bare m-HfO2(001) surface, F atom (bonded to C) of intact adsorbed CHF3, surface coverage 0.95 nm⁻² by r²SCAN on r²SCAN+rVV10 geometries (remark: the surface is metastable, as it has a lower form; a bond of the surface opens) → ground-state Bader charge of F -0.65 e, F Bader charge (core-hole state, incl. hole charge) 0.09 e, extra electrons in the adsorbate's Bader volumes with the core hole relative to the ground state (overestimate of charge transfer) 0.11
bare Ge(100), with buckled dimers (p(2×2)), F atom (in F4W; bonded to W; F-W 1.84 Å; one of 2 alike) of the adsorbed product of the step WF5* → WF4* + F* (earlier: WF6 dissociates at its bond to F), coverage 0.78 per nm² by r²SCAN on r²SCAN+rVV10 geometries (remark: the product may have lower forms; less sure, as electrons probably drifted into a level that the hole pulls down) → F Bader charge (core-hole state, incl. hole charge) 0.05 e, extra electrons in the adsorbate's Bader volumes with the core hole relative to the ground state (overestimate of charge transfer) 0.68
hydroxylated MgO(111) surface with 13.1 bridging OH groups per nm², F atom (in CF; bonded to C) of reacted CF2 (split into CHFO (with OH from the slab, with no bond to the surface) and F (on Mg)), surface coverage 1.09 nm⁻² by r²SCAN on r²SCAN+rVV10 geometries (remark: other products may be lower; less sure, as electrons probably drifted into a level that the hole pulls down) → F Bader charge (core-hole state, incl. hole charge) 0.06 e, extra electrons in the adsorbate's Bader volumes with the core hole relative to the ground state (overestimate of charge transfer) 0.25